Simulation summary

Crystal & Space group & Case & Method & Remark & Result \\
\hline
YRh$_2$NiSi$_2$ (yttrium rhodium nickel silicide) & Imma & - & HSE06 & - & density of states N(E) averaged over approximately E$_F$ ± 0.4 eV 0.270 states/eV per atom \\
La$_2$Ni$_4$AlP$_3$ (lanthanum nickel aluminum phosphide) & P-4m2 & V$_{P}^{0}$ (4-fold site), 30-atom supercell & LDA & - & density of states N(E) averaged over approximately E$_F$ ± 0.4 eV 0.671 states/eV per atom \\
SrScSb & I4/mmm & - & PBEsol & - & density of states N(E) averaged over approximately E$_F$ ± 0.4 eV 1.130 states/eV per atom \\
Pd3Ag & Cmmm & - & HSEsol & - & density of states N(E) averaged over approximately E$_F$ ± 0.4 eV 0.692 states/eV per atom \\
intermetallic Ti$_2$Al$_5$ & I4/mmm & - & OFR2 & - & density of states N(E) averaged over approximately E$_F$ ± 0.4 eV 0.684 states/eV per atom \\
La$_2$BiO$_2$ (lanthanum bismuth oxide) & I4/mmm & N$_{O}$, sublattice concentration 1/10 & PBEsol & - & density of states N(E) averaged over approximately E$_F$ ± 0.4 eV 0.176 states/eV per atom \\
Sr2ZnGa2 & C2/m & neutral Zn vacancy, 30-atom cell & HISS & - & density of states N(E) averaged over approximately E$_F$ ± 0.4 eV 0.476 states/eV per atom \\
Ba6Mg7 & R-3m & In substituting for Mg (3-fold site), 1 in 14 & LDA & - & density of states N(E) averaged over approximately E$_F$ ± 0.4 eV 0.986 states/eV per atom \\
ScRh$_2$CoB (scandium rhodium cobalt boride) & P4/mmm & - & PBEsol & - & density of states N(E) averaged over approximately E$_F$ ± 0.4 eV 0.551 states/eV per atom; spin polarization P close to the Fermi level -40.98 %; maximum local spin moment 0.797 μB \\
intermetallic V$_3$Nb$_2$Cr$_2$ & C2/m & - & LDA & - & density of states N(E) averaged over approximately E$_F$ ± 0.4 eV 1.199 states/eV per atom \\
intermetallic Pt$_5$LiAg$_2$ & Fmmm & - & r2SCAN & doubtful & density of states N(E) averaged over approximately E$_F$ ± 0.4 eV 0.571 states/eV per atom \\
SrAg6Zn6 & C2/m & neutral Ag interstitial, 26-atom cell & rev-vdW-DF2 & - & density of states N(E) averaged over approximately E$_F$ ± 0.4 eV 0.310 states/eV per atom \\